DFT results

compound & method & remark & result \\
\hline
LiPd(10-10) on top of MgO(100) & r²SCAN+rVV10 with HSE06 band edges & this method failed a lab check: a barrier's change between two metals on one substrate & n-SBH 3.30 eV; p-SBH 3.40 eV \\
CdSe(000-1) contacted by Zr & r²SCAN with HSE06 band edges & this method failed a lab check: a barrier's change between two contacts on one III–V crystal; this method failed a lab check: a barrier's change between two nitrides or other such compounds on Si or Ge & n-SBH -0.0985 eV; p-SBH 1.51 eV \\
Pnnm PtGe2(101) on Fd-3m C(100), fit 3 & r²SCAN+rVV10 with HSE06 band edges & this method failed a lab check: a barrier's change between two metals on one substrate & n-SBH 4.47 eV; p-SBH 0.838 eV \\
ZrB2(0001) on top of AlN(0001)A & r²SCAN+rVV10 with HSE06 band edges & this method failed a lab check: a barrier's change between two metals on one substrate & n-SBH 2.84 eV; p-SBH 2.81 eV \\
1L-Sb2Te3 supported on VS2 & r²SCAN+rVV10 with HSE06 band edges & this method failed a lab check: a barrier's change between two contacts, against spectra & n-SBH 0.506 eV; p-SBH 0.228 eV \\
R-3m PtCoO2(0001) on R-3c Al2O3(01-12), fit 3 & r²SCAN+rVV10 with HSE06 band edges & this method failed a lab check: a barrier's change between two metals on one substrate & n-SBH 4.63 eV; p-SBH 3.56 eV \\
P-31m Ta2N(10-10) on Cmc21 Si2N2O(100), fit 2 & r²SCAN+rVV10 with HSE06 band edges & this method failed a lab check: a barrier's change between two metals on one substrate & n-SBH 3.35 eV; p-SBH 3.30 eV \\
ScSe(100) on top of Cs2S(100) & r²SCAN+rVV10 with HSE06 band edges & this method failed a lab check: a barrier's change between two metals on one substrate & n-SBH 2.75 eV; p-SBH 0.463 eV \\
P63/m Ti3Se4(10-10) on F-43m BeS(110) & r²SCAN+rVV10 with HSE06 band edges & this method failed a lab check: a barrier's change between two metals on one substrate & n-SBH 0.892 eV; p-SBH 3.19 eV \\
A15 W(100) on top of CaSb2O6(10-12) & r²SCAN+rVV10 with HSE06 band edges & this method failed a lab check: a barrier's change between two metals on one substrate & n-SBH 0.242 eV; p-SBH 4.56 eV \\
Nb(110) on NaTaO3(001) (orthorhombic perovskite structure) & r²SCAN+rVV10 with HSE06 band edges & - & n-SBH 0.0640 eV \\
1L-HfS2 supported on Ca2N & r²SCAN+rVV10 with HSE06 band edges & the sheet didn't stay whole; this method failed a lab check: a barrier's change between two contacts, against spectra & n-SBH 0.171 eV; p-SBH 1.88 eV \\
Ti3Al(0001) on top of ScAlN2(100) [wurtzite (11-20)] & r²SCAN+rVV10 with HSE06 band edges & this method failed a lab check: a barrier's change between two metals on one substrate & n-SBH 1.31 eV; p-SBH 2.90 eV \\
Ta(110) on top of Zr-ended orthorhombic perovskite-type CaZrO3(010) & r²SCAN+rVV10 with HSE06 band edges & - & n-SBH 1.46 eV \\
Mo(110) on top of BaSrTi2O6(100) [perovskite (110)] & r²SCAN+rVV10 with HSE06 band edges & this method failed a lab check: a barrier's change between two metals on one substrate & n-SBH 0.0970 eV; p-SBH 3.21 eV \\
GaAs(001) contacted by RhSi & r²SCAN with HSE06 band edges & this method failed a lab check: a barrier's change between two contacts on one III–V crystal; this method failed a lab check: a barrier's change between two nitrides or other such compounds on Si or Ge & n-SBH 0.666 eV; p-SBH 0.560 eV \\
V2AlC(0001) on top of cubic C(111) & r²SCAN+rVV10 with HSE06 band edges & this method failed a lab check: a barrier's change between two metals on one substrate & n-SBH 4.39 eV; p-SBH 0.914 eV \\
SiGe(001) contacted by Ho & r²SCAN with HSE06 band edges & 4f levels left out & n-SBH 0.290 eV; p-SBH 0.745 eV \\
Fm-3m ThN(100) on Fm-3m SrO(100), fit 2 & r²SCAN+rVV10 with HSE06 band edges & this method failed a lab check: a barrier's change between two metals on one substrate & n-SBH 0.649 eV; p-SBH 4.13 eV \\
V2B3(010) on top of MgO(100) & r²SCAN+rVV10 with HSE06 band edges & this method failed a lab check: a barrier's change between two metals on one substrate & n-SBH 1.83 eV; p-SBH 4.87 eV \\
Cd2SeTe(110) contacted by ErSb & r²SCAN with HSE06 band edges & this method failed a lab check: a barrier's change between two contacts on one III–V crystal; this method failed a lab check: a barrier's change between two nitrides or other such compounds on Si or Ge; 4f levels left out & n-SBH -0.310 eV; p-SBH 1.41 eV \\
TaAs(103) on top of InF3(10-14) & r²SCAN+rVV10 with HSE06 band edges & this method failed a lab check: a barrier's change between two metals on one substrate & n-SBH 0.747 eV; p-SBH 5.69 eV \\
In(101) on top of BP(111)A, lattice match 3 & r²SCAN+rVV10 with HSE06 band edges & this method failed a lab check: a barrier's change between two metals on one substrate & n-SBH 1.55 eV; p-SBH 0.402 eV \\
Mo5Ge3(101) on top of ZnF2(101) & r²SCAN+rVV10 with HSE06 band edges & this method failed a lab check: a barrier's change between two metals on one substrate & n-SBH 1.44 eV; p-SBH 4.71 eV \\